Computed values

Calculations on Hg replacing Ga (HgGa) in D03 Fe₃Ga (12.5% Hg) with AM05 (remark: doubtful: the average over energy may be far from the value at the Fermi level itself, and can even change the other way) yield a density of states within about 0.4 eV of the Fermi level of 0.985 states/eV per atom and a spin polarisation near the Fermi level of -32.47 %.
Calculations on monoclinic MnBiS₂ (#12) with HISS yield a density of states within about 0.4 eV of the Fermi level of 0.379 states/eV per atom, a spin polarisation near the Fermi level of 68.98 % and a largest spin moment on one atom of 4.296 μB.
Calculations on O replacing N (ON) (site 2 of 5) in rhombohedral Hf₃Ti₄C₂N₅ (#160) (6.67% O) with HSE yield a density of states within about 0.4 eV of the Fermi level of 0.241 states/eV per atom.
With r²SCAN, we obtain for monoclinic Pt₄Ni₃Al₂ (#12) a density of states within about 0.4 eV of the Fermi level of 0.966 states/eV per atom.
Calculations on Nb replacing Ta (NbTa) (12-fold site) in tetragonal Ta₃B₂ (#127) (1 in 24) with vdW-DF3-opt1 yield a density of states within about 0.4 eV of the Fermi level of 0.291 states/eV per atom.
With MS-PBEl, we obtain for MgAg2TeSe4 (Imma) a density of states within about 0.4 eV of the Fermi level of 0.291 states/eV per atom.
Calculations on trigonal LaScCu₃Ni (#156) with vdW-DF-cx yield a density of states within about 0.4 eV of the Fermi level of 0.689 states/eV per atom.
Calculations on Ti substituting for In in rock-salt InP (Fm-3m) (1 in 16) with HSE yield a density of states within about 0.4 eV of the Fermi level of 0.332 states/eV per atom.
Calculations on a neutral Zn-on-Ag antisite defect (ZnAg) (site 2 of 3) in monoclinic SrAg₆Zn₆ (#12) (26-atom cell) with r²SCAN yield a density of states within about 0.4 eV of the Fermi level of 0.303 states/eV per atom.
With HSE12s, we obtain for trigonal HfPtGe (#157) a density of states within about 0.4 eV of the Fermi level of 0.282 states/eV per atom.
With GGA-PBEsol, we obtain for cubic AgGa₇ (#225) (remark: doubtful) a density of states within about 0.4 eV of the Fermi level of 0.402 states/eV per atom.
With r²SCAN, we obtain for Lu replacing La (LuLa) in double perovskite NaLaFeWO₆ (1 in 4) a density of states within about 0.4 eV of the Fermi level of 0.121 states/eV per atom, a spin polarisation near the Fermi level of -98.89 %, a net spin moment of the cell of 16 μB and a largest spin moment on one atom of 3.594 μB.
Calculations on a neutral Se vacancy in K2Sc2Bi2Se (I4/mmm) (35-atom cell) with r²SCAN+rVV10+SOC yield a density of states within about 0.4 eV of the Fermi level of 0.287 states/eV per atom.
With r²SCAN, we obtain for Nb replacing Pd (NbPd) in hexagonal TiPdGe (#189) (16.7% Nb) a density of states within about 0.4 eV of the Fermi level of 0.577 states/eV per atom.
Calculations on B1 hafnium carbide with DFT-LDA yield a density of states within about 0.4 eV of the Fermi level of 0.145 states/eV per atom.
Calculations on tetragonal BaCo₂P₄ (#139) with WC yield a density of states within about 0.4 eV of the Fermi level of 0.607 states/eV per atom.
With HSE, we obtain for Zn replacing Al (ZnAl) in tetragonal CoAl₂ (#123) (1 in 16) a density of states within about 0.4 eV of the Fermi level of 0.263 states/eV per atom.
Calculations on a neutral Ge vacancy (VGe) (site 1 of 2) in monoclinic Ge₂Si₃C₃ (#6) (32-atom cell) with rev-vdW-DF2 yield a density of states within about 0.4 eV of the Fermi level of 0.138 states/eV per atom.
Calculations on Tl substituting for Sn in alpha-SnO (P4/nmm) (5% Tl) with HSE yield a density of states within about 0.4 eV of the Fermi level of 0.062 states/eV per atom.
Calculations on K replacing Cs (KCs) in tetragonal CsF₂ (#139) (20% K) with HSE12s+SOC (remark: doubtful: the cell isn't fully relaxed) yield a density of states within about 0.4 eV of the Fermi level of 0.449 states/eV per atom.
With DFT-LDA, we obtain for monoclinic Sr₂Zn₂In₃Ga₃ (#5) a density of states within about 0.4 eV of the Fermi level of 0.336 states/eV per atom.
Calculations on Sb replacing In (SbIn) in blue gold (AuIn₂) (1 in 16) with r²SCAN yield a density of states within about 0.4 eV of the Fermi level of 0.323 states/eV per atom.
With GGA-PBEsol, we obtain for tetragonal V₅W₁₁ (#123) a density of states within about 0.4 eV of the Fermi level of 0.503 states/eV per atom.
With r²SCAN, we obtain for Fe replacing Ru (FeRu) (next to 8 Al) in tetragonal TiTa₂Ru₅Al₂ (#123) (20% Fe) a density of states within about 0.4 eV of the Fermi level of 0.461 states/eV per atom.
With BEEF-vdW, we obtain for tetragonal pentatantalum trisilicide a density of states within about 0.4 eV of the Fermi level of 0.379 states/eV per atom.
Calculations on orthorhombic MgScRhIn₃ (#51) with r²SCAN+SOC yield a density of states within about 0.4 eV of the Fermi level of 0.295 states/eV per atom.
Calculations on orthorhombic La₅Ge₂Sb (#69) with GGA-PBEsol yield a density of states within about 0.4 eV of the Fermi level of 1.178 states/eV per atom.
With HSE, we obtain for Se replacing Sb (SeSb) (next to 3 Ca, 1 Hf and 2 Zr) in monoclinic Ca₂HfZrSb₄ (#10) (1 in 16) a density of states within about 0.4 eV of the Fermi level of 0.190 states/eV per atom.
With r²SCAN, we obtain for orthorhombic EuCoO₃ (#62) a density of states within about 0.4 eV of the Fermi level of 0.508 states/eV per atom, a spin polarisation near the Fermi level of 59.82 % and a largest spin moment on one atom of 6.195 μB.
With r²SCAN+SOC, we obtain for a neutral Ti-on-Al antisite in TiIrCuAl (F-43m) (32-atom cell) a density of states within about 0.4 eV of the Fermi level of 0.596 states/eV per atom.
With r²SCAN, we obtain for monoclinic Cu₂In₂Sb (#12) a density of states within about 0.4 eV of the Fermi level of 0.367 states/eV per atom.
Calculations on a neutral As-on-Sc antisite defect (AsSc) in orthorhombic CaScAsO (#51) (32-atom cell) with GGA-PBEsol yield a density of states within about 0.4 eV of the Fermi level of 0.037 states/eV per atom.